{"formula": "SrCa2Zn2", "sg": "P4/mbm", "case": "Ga substituting for Zn, 1 in 12", "xc": "r2SCAN+D4", "substitutional energy [eV]": -0.43}